N4Zr3 (Pnma), O(i) by r2SCAN, against HSE06's band edges -> acceptor charge transition level referenced to the VBM 0.98 eV, ionisation energy of the defect's deepest level with respect to the closer band edge 0.98 eV
Cd(C6H4N5)2·2H2O (P2_1/c) by HSE06 -> calculated energy band gap 4.37 eV
Ti5Si4 (Pnma), (301) surface by r2SCAN -> specific surface energy 2.17 J m⁻²
IKO6Ti (P312) by HSE06 -> calculated smallest direct gap 4.03 eV